Calculations on Al-site Zr complexed with the N vacancy in 2H-aluminum nitride (charge -1, spin 1/2, about Cs symmetry, nucleus: Al with 4 N at 1.87 to 1.90 Å, 3.32 Å from the atom with the most spin, mean of 2 alike) with r2SCAN on HSE06 geometries (remark: the isotropic part lacks core polarization) yield a ²⁷Al isotropic hyperfine coupling constant of 7.96 MHz and a ²⁷Al anisotropic hyperfine constant b (A∥ = a + 2b) of 0.75 MHz.